First-principles data

According to GGA-PBEsol, zinc-blende indium mononitride (-0.8% biaxial strain in the (001) plane) has a lowest Γ-point phonon frequency excluding acoustic modes (imaginary reported as negative) of 457.0 cm⁻¹.

According to GGA-PBEsol, TaW<sub>3</sub>C<sub>2</sub>N<sub>2</sub> (Pmm2, orthorhombic) (-1% biaxial strain in the (001) plane) has a DOS near E<sub>F</sub> (about ±0.2 eV) of 0.207 states/eV per atom, a ΔE vs. the undeformed cell of 6.181 meV atom⁻¹ and an average in-plane stress (σ<sub>xx</sub> + σ<sub>yy</sub>)/2 (tensile > 0) of -9.525 GPa.

At the LAK level, Ta2VN3 (P-6) shows a DOS near E<sub>F</sub> (about ±0.2 eV) of 0.148 states/eV per atom.

According to vdW-DF-C09, Co<sub>6</sub>AgNi (P-6m2, hexagonal) (remark: doubtful: it includes the strain energy of another functional's geometry) has a formation energy of 0.20 eV atom⁻¹.

At the PBE+D3(BJ) level, TiSnWSe<sub>6</sub> (Cm, monoclinic) shows a ρ<sub>calc</sub> of 6.941 g cm⁻³, a mean nearest-neighbor separation of 2.569 Å, a length of lattice vector a of 19.13 Å, a unit cell dimension b of 3.462 Å, a c of 5.958 Å and a cell angle beta (conventional cell) of 91.70 deg.

According to PET-OMat-S (machine-learned potential), YRu<sub>2</sub>Si<sub>2</sub> (I4/mmm, tetragonal) (at 12 GPa) (remark: without LO-TO splitting) has a highest-frequency Γ mode without LO–TO splitting of 450 cm⁻¹.

According to GGA-PBE, Al3As2Sb (C222) has a harmonic mean of the directional hole effective masses of 0.208 mₑ and an energy relative to the I-4m2 ordering of -0.560 meV atom⁻¹.

According to MACE-MPA-0 (machine-learned potential), lithium indium ditelluride (Imma, orthorhombic) has a polycrystalline transverse sound velocity of 1.592 km/s and a Θ<sub>D</sub> (elastic) of 174.2 K.

At the GGA-PBE level, AgCuBr<sub>2</sub> (P3m1, trigonal) shows a harmonic mean of the directional hole effective masses of 0.527 mₑ.

According to GGA-PBE, In8As5Sb3 (Pm) has a length of lattice vector a of 9.016 Å, a unit cell dimension b of 4.498 Å, a c of 12.69 Å, a ρ<sub>calc</sub> of 5.350 g cm⁻³, a mean nearest-neighbor separation of 2.715 Å and a cell angle beta (conventional cell) of 90.04 deg.

At the LDA level, lead monoselenide (Cmcm, orthorhombic) shows a relative energy vs. the Pm-3m polymorph of -158.4 meV atom⁻¹.

At the GGA-PBE level, In<sub>3</sub>P<sub>2</sub>As (C222, orthorhombic) (+1% uniaxial strain along [010]) shows a volume per atom of 27.5 Å^3/atom.

At the GGA-PBEsol level, YAg5 (P6/mmm) shows a ρ<sub>calc</sub> of 8.875 g cm⁻³, a mean nearest-neighbor separation of 2.808 Å, a length of lattice vector a of 5.427 Å, a c of 4.608 Å and a mean distance d<sub>avg</sub> of the 18 nearest atoms from the Y site of 3.418 Å.

According to GGA-PBE, LiYTa (P6<sub>3</sub>/mmc, hexagonal) (on the lattice of LiScTa) has a calculated band gap E<sub>g</sub> of 0.00 eV.

At the LDA level, ZnGe<sub>2</sub>O<sub>5</sub> (P-1, triclinic) shows a harmonic mean of the directional hole effective masses of 2.701 mₑ.

At the GGA-PBEsol level, PbZr3C2Ge2 (Cmm2) (remark: doubtful: it includes the strain energy of another functional's geometry) shows a formation energy of 0.18 eV atom⁻¹.